compound	symmetry	system	method	remark	result	measured
LaScRhSi₂	I-4m2, no. 119	-	vdW-DF	doubtful: it includes the strain energy of another functional's geometry	energy of formation -0.9 eV per atom	-
SrPtIn	P2₁3, no. 198	(001) facet, film thickness 3.5 Å	vdW-DF3-opt1	doubtful: it includes the strain energy of another functional's geometry	surface energy 0.9 J/m²	-
Fe₆CoSi	P4/mmm, no. 123	point defect V(Co)⁰, cell size N_atoms = 32	DFT-r2SCAN	-	mean outward shift of the defect site's first shell of neighbours -0.070 Å; largest shift of a host atom 0.070 Å	-
SrRhGeSi₂	I4mm, no. 107	point defect Ga(Si), 1/10 substitution	r²SCAN+SOC	doubtful: it includes the strain energy of another functional's geometry	substitution energy 0.0 eV	-
α-cristobalite SiO₂	-	(001) facet, film thickness 8.8 Å	DFT-PBEsol	-	electron affinity 4.4 eV	SiO2 (amorphous): electron affinity = 0.9 eV (300 K, approximate)
CaZn₂GaSi	-	(100)-oriented slab, film thickness ~8 Å, plane indexed on the ordered lattice, La replacing the outermost Ca atoms	optB88-vdW	doubtful	density of states within about 0.2 eV of the Fermi level 0.221 states/eV per atom	-
Mg₆IrZn	I4/mmm, no. 139	point defect Pt(Ir), 20% Pt-doped	DFT-r2SCAN	-	density of states within about 0.4 eV of the Fermi level 0.293 states/eV per atom	-
MoNiCu₂	P4mm, no. 99	(110) facet, film thickness 7.3 Å	DFT-HSE06	-	density of states within about 0.2 eV of the Fermi level 0.477 states/eV per atom	-
YbIn3	-	(111) film, about 8 Å thick, with Pb for the outermost In	DFT-PBEsol	doubtful	work function 3.8 eV	-
BeZnTe₂	P3m1, no. 156	point defect Teᵢ⁰, cell size N_atoms = 36	DFT-HSE06	-	computed widest gap near the Fermi level 2.180 eV; computed gap between filled and empty levels 2.180 eV	-
RbAg₃Se₂	C2/m, no. 12	point defect Seᵢ⁰, 36-atom supercell, referenced to the pure elements	DFT-HSE06	doubtful: it includes the strain energy of another functional's geometry	defect formation energy 1.2 eV	-
PtAs	P-3m1, no. 164	-	rev-vdW-DF2	-	density of states within about 0.4 eV of the Fermi level 0.407 states/eV per atom	-